2×1-reconstructed (100) face of silicon with one hydrogen atom chemisorbed on every dimer atom, band of the Si-H stretch of SiH bonded to three Si (one mode per cell) at the reacting site before the step Si-H* + SiMe3(NMe2) → Si-SiMe3* + HNMe2, slab model with a cell area of 1.2 nm² | r2SCAN+rVV10 | mean length of the stretching bonds 1.493 Å | Cartesian force constant between the bond's two atoms (along the bond) 16.1 eV/Å²
α-cristobalite SiO2(101) with 4.9 single silanols per nm², band of the symmetric C-H stretch of CH3 bonded to C (mixed with the symmetric C-H stretch of CH2 bonded to two C; one mode per cell) at the reacting site after the step O-H* + Si(nPr)Cl3 → O-Si(nPr)Cl2* + HCl, 1.6 nm² cell | r2SCAN+rVV10 (remark: the product may have lower forms) | mean length of the stretching bonds 1.094 Å | Cartesian force constant between the bond's two atoms (along the bond) 29.7 eV/Å² | share of the named motion in the band 79 %
otherwise H-terminated Ge(110), band of the Ge-H stretch of GeH bonded to three Ge (2 modes per cell) at the reacting site after the step SiH4(g) → SiH3* + H* (at two bonded surface atoms (bare Ge and bare Ge)), slab model with a cell area of 1.4 nm² | GGA-PBEsol (remark: the product may have lower forms) | mean length of the stretching bonds 1.553 Å
β-Si<sub>3</sub>N<sub>4</sub>(0001) (NH<sub>2</sub>: 6.0 nm⁻², NH: 6.0 nm⁻²), band of the antisymmetric N-H stretch of NH2 bonded to Si (2 modes per cell) at the reacting site after the step N-H* + Hf(NMe2)4 → N-Hf(NMe2)3* + HNMe2, slab model with a cell area of 1.5 nm² | r2SCAN+rVV10 (remark: the product may have lower forms) | mean length of the stretching bonds 1.012 Å | Cartesian force constant between the bond's two atoms (along the bond) 41.6 eV/Å²
hydroxylated monoclinic HfO2(-111), with 2.3 terminal OH and 2.3 bridging OH per nm², band of the antisymmetric Hf-O stretch of OH bonded to two Hf (mixed with the skeletal bend at Hf bonded to seven O; one mode per cell) at the reacting site after the step O-H* + HfI4 → O-HfI3* + HI, 1.3 nm² cell | r2SCAN+rVV10 (remark: the product may have lower forms) | mean length of the stretching bonds 2.100 Å | Cartesian force constant between the bond's two atoms (along the bond) 7.9 eV/Å²